Calculated properties

With optB88-vdW//rev-vdW-DF2, we obtain for the reaction Ru(cymene)(chd)* → Ru(cyclo[C(C(CH3)2)CHCHC(CH3)CHCH])(chd)* + H* on Ru(0001) precovered with 10.1 H per nm² (1.59 nm² cell, chd: 1,3-cyclohexadiene, cymene: p-cymene) (remark: the same calculation in rev-vdW-DF2 missed its lab check on clean surfaces' barriers; the search may have missed a lower arrangement of the layer) an activation energy from the adsorbed reactant of 0.42 eV and a change in transition-state energy from the clean surface, with both energies relative to the gas of 0.44 eV.